Computed values

Task: estimate the DFT (r2SCAN) result for Fe2Cd25S27 (Imm2) (near pair) (remark: doubtful: the moment doesn't fit the electron count, so bands are partly filled on this k-mesh).
Answer: cell spin magnetic moment 8.748 Bohr magnetons and maximum local spin moment 3.687 Bohr magnetons

Task: estimate the PBE0 result for the point defect Sb_{V} (4-fold site) in VSc2O5 (I-4) (site fraction 1/5).
Answer: calculated HOMO-LUMO gap 1.054 eV, cell spin magnetic moment 5 Bohr magnetons and maximum local spin moment 1.022 Bohr magnetons

Q: What does DFT (r2SCAN) give for the (001) Ti4O5 surface (I4/m) (8.3 Å thin film)?
A: The nearest-neighbor distance averaged over all atoms is 2.024 Å, the slab thickness d between the centres of the outermost atoms is 6.579 Å and the min. internuclear distance is 2.006 Å.

Task: estimate the r2SCAN+rVV10+SOC result for Ti5TaC5 (P-1).
Answer: N(E) within ~0.4 eV of E_F 0.346 states/eV per atom

Task: estimate the DFT (PBEsol) result for the (110) NbTaTi3 surface (C2/m) (6.4 Å thin film).
Answer: N(E) within ~0.2 eV of E_F 1.608 states/eV per atom

Task: estimate the MS1 result for the (010) surface of Ca2ScBiO6 (P21/c) (11.5 Å film) (remark: doubtful: it includes the strain energy of another functional's geometry).
Answer: surface energy 1.24 J m⁻²

Task: estimate the DFT (r2SCAN) result for the point defect Sn_{Ga} in GaRhSr2 (R3m) (site fraction 1/7).
Answer: N(E) within ~0.4 eV of E_F 0.742 states/eV per atom

Task: estimate the HSE12s result for the point defect Sb_{Ge} in AgPdSrGe2 (I-4m2) (site fraction 1/10).
Answer: N(E) within ~0.4 eV of E_F 0.347 states/eV per atom